First-principles data

| Crystal | Symmetry | Case | Functional | Remark | Result |
|---|---|---|---|---|---|
| C on Si's site near the interface of SiO2 on the polar faces of 4H-SiC (model 3) | - | 3.8 Å into the 4H-SiC from interface 2, the C face, (000-1), of 4H-SiC against SiO2, at a site bonded to 4 C, Fermi level at the VBM of 4H-SiC, against graphite and Si | DFT-HSE06 | one site in one model; not checked against measurements | formation energy of the 0 charge state 3.94 eV |
| MgZnO2 (Pmc21) with In on 3.12% of the Zn sites (6.6×10²⁰ cm⁻³) | - | ordered alloy, periodic array of neutral dopants, at the undoped r2SCAN lattice, no spin-orbit coupling | TASK on r2SCAN geometries | not checked against measurements | change in VBM energy due to doping, with the host atom cores as reference -0.018 eV; VBM spectral weight 96 %; VBM weight on In 0.0 %; EC(doped) − EC(undoped) with the host cores aligned -0.209 eV; band-unfolding weight of the CBM state 94 %; percentage contribution of indium to the conduction band minimum (CBM) 9.5 % |
| HfZrO4 | Pc | Ta on Hf's site next to a vacancy of O, an ordered alloy, in its lowest form at each charge | DFT-HSE06 | not checked against measurements | min eig(Pij), elastic dipole tensor, q = +3, EF − E_VBM = 0 (positive for expansion) -9.4 eV; elastic dipole tensor, middle principal component, q = +3, EF at VBM, positive if the defect expands the lattice 0.7 eV; highest elastic dipole principal value for the defect with charge +3, Fermi level at the top of the valence band (expansion positive) 8.7 eV |
| amorphous In-Zn oxide (In:Zn = 1:5) | - | O atom (bonded to 4 Zn at 1.98 to 2.14 Å), defect-free, quenched sample 5 | r2SCAN with semicore states | such values missed their lab check; a learned potential made the glass; the sign means little, as η is near 1 | ¹⁷O quadrupole coupling C_Q (eQV_zz/h) -3.43 MHz |
| baddeleyite-type hafnium(IV) oxide | - | iron interstitial defect, net spin 4 μB at charge +2 and 3 μB at charge +1 | DFT-HSE06 | such barriers missed their lab check, and real ones can be far lower | classical e⁻ capture barrier (CCD curve crossing, q_initial = +2) 0.53 eV; ΔEb for e⁻ capture (Marcus), initial charge state +2 0.47 eV |
| β-Si3N4(0001) with 6.0 × 10¹⁴ Si-H and 6.0 × 10¹⁴ NH cm⁻² | - | etch step (*N)2(*NH)SiH + HF(g) + H2O(g) → (*N)2SiHF···*NH2 + H2O(g) (HF adding across the Si-N back bond (to *NH), with H2O as the proton's relay), 1.50 nm² cell | HSE06-D3(BJ)//r2SCAN+rVV10 | - | calculated energy gap Eg of the thin slab with its surface states prior to the reaction 4.91 eV; E_HOMO − E_vac of the slab before reaction -5.74 eV; LUMO level of the slab before the etch step (E_vac = 0) -0.83 eV; calculated energy gap Eg of the thin slab with its surface states at the transition state 4.98 eV; calculated electronic band gap of the thin slab model at the end of the step, including surface states, with any evolved gas removed 4.97 eV; top of the slab's occupied states relative to vacuum at the end of the step, with any evolved gas removed -6.04 eV |
| F diffusion along the Σ5 (001) twist grain boundary in bcc W | - | - | RPBE | the same calculation in r2SCAN missed its lab check | energy barrier for interstitial fluorine migration parallel to [310] 0.78 eV; energy barrier for interstitial fluorine migration parallel to [-130] 0.78 eV |
| bare Si0.5Ge0.5(100), with buckled dimers (p(2×2)) | - | F atom (bonded to Si of the surface; F-surface Si 1.61 Å) of reacted ClF3 (split into Cl (on Ge) and 3 × F (on Si)), coverage 0.82 per nm² | PBEsol ΔSCF on r2SCAN+rVV10 geometries | not checked against measurements; one random arrangement of the alloy; other products may be lower | core-level F 1s binding-energy shift relative to F bonded to Cl in gaseous ClF3, a mean over 3 such atoms -3.34 eV |
| rutile TiO2 with 1 Mg for Ti and 1 W for Ti in 16 formula units | - | lowest arrangement found, stress-free, space group Fmm2, the ideal rutile cell's axes a ≤ b, single domain at 0 K and fixed strain | r2SCAN+rVV10 with PBEsol's Born charges and ε∞ | this method missed its lab check; functionals disagree over twofold along one direction; functionals disagree on how polar it is; the cell is polar, so this may be a frozen ferroelectric's response; undoped rutile TiO2 comes out much too soft | mean static dielectric constant ε0 287; static relative permittivity along the a axis 270; b-axis static dielectric constant 270; static dielectric constant along c 319 |
| cubic Y2O3 | Ia-3 | Si on Y's site next to a vacancy of Y, charge -1, spin 1/2, on the Y site with 6 O at a mean 2.28 Å and the Y site with 6 O at a mean 2.28 Å, about C1 symmetry, nucleus: Y with 6 O at 2.20 to 2.55 Å, 2.21 Å from the atom with the most spin | DD-PBE0 on HSE06 geometries | this charge is never the stable one | local spin population from Voronoi analysis -0.006 electrons |
| gas-phase protolysis Mo(N(CH3)2)4 + CH3CH(CH3)OH → Mo(CH3CH(CH3)O)(N(CH3)2)3 + HN(CH3)2 | - | - | ωB97X-D3(BJ) | - | d(Mo–O) of the new bond in the first product 1.90 Å; Mayer bond order (MBO) of the newly formed Mo–O bond in the first product 0.88; Hirshfeld charge of Mo in the first product 0.66 e; length of the newly formed H–N bond in the second product 1.01 Å; MBO of the newly formed H–N bond in product 2 0.98 |
| near-surface P out-diffusion in Ru(10-11) | - | 1.5 P atoms/nm², from its most stable site 2.15 to 4.3 Å deep to that on the surface | BEEF-vdW on rescaled rev-vdW-DF2 geometries | not checked against measurements; metastable, as a structure with a displaced host atom lies over 1 eV lower; the saddle leads to a state with a displaced host atom; not the effective barrier, as the route passes a lower minimum that would trap the atom | energy of the saddle point relative to the starting site, without zero-point energy 0.10 eV |